1. SiH3(NiPr2) adsorbed on bare α-quartz SiO2(0001) with siloxane-bridge termination, undissociated, 0.70 molecules/nm²: r²SCAN+rVV10 deformation energy of the surface 0.00 eV, deformation energy of the adsorbate 0.00 eV, interaction energy of the deformed adsorbate and surface -0.45 eV, nonlocal dispersion term of the adsorption energy -0.35 eV
2. atomic S adsorbed on fluorinated α-Al2O3(0001), with 15.3 bridging F per nm², coverage 0.73 per nm²: r²SCAN+rVV10 deformation energy of the surface 0.00 eV, interaction energy of the deformed adsorbate and surface -0.13 eV, nonlocal dispersion term of the adsorption energy -0.09 eV, zero-point energy change on adsorption 0.01 eV
3. InMe3 adsorbed on fluorinated monoclinic HfO2(001), with 7.6 bridging F per nm², coverage 0.95 per nm², intact: r²SCAN+rVV10 (remark: one of several forms of this termination; the surface is metastable, as it has a lower form) deformation energy of the surface 0.60 eV, deformation energy of the adsorbate 0.98 eV, interaction energy of the deformed adsorbate and surface -2.81 eV, nonlocal dispersion term of the adsorption energy -0.45 eV
4. CH4 adsorbate on β-phase Si3N4(0001) with 6.0 F and 6.0 NH per nm², undissociated, 0.67 molecules/nm²: r²SCAN+rVV10 deformation energy of the surface 0.00 eV, deformation energy of the adsorbate 0.00 eV, interaction energy of the deformed adsorbate and surface -0.19 eV, nonlocal dispersion term of the adsorption energy -0.12 eV, zero-point energy change on adsorption 0.05 eV, highest harmonic wavenumber of the adsorbate 3148 cm-1